With DFT (r2SCAN), we obtain for GdAu3O6 (P-3m1) (remark: the magnetic order is undecided) a maximum local moment m$_{max}$ of 6.86 μB, a spontaneous magnetization of 0.57 T and an energetic preference for ferromagnetism over the lowest-lying alternative ordering of 0.0 meV per magnetic atom.